Computed values

Task: estimate the r2SCAN with half a core hole result for an O atom (of a hydroxyl; neighbours Ga at 1.87 Å (which has 4 O), In at 2.14 Å (6 O); H at 1.022 Å; 1.02 Å from the defect) at interstitial H (charge +1; as a hydroxyl; nearest metals Ga at 2.3 Å, Zn at 2.5 Å, Zn at 2.7 Å, In at 2.8 Å and In at 3.5 Å) in amorphous InGaZnO4 (cooled at 270 K/ps) (1 eV broadening, energy scale calibrated to ZnO's measured peak) (remark: not checked against measurements; a learned potential made the glass; includes a lasting rearrangement of the glass).
Answer: oxygen K-edge photoabsorption cross section at peak 1 of 2 0.73 Mb and maximum cross-section σ$_{max}$ of O K-edge absorption peak 2 of 2 1.27 Mb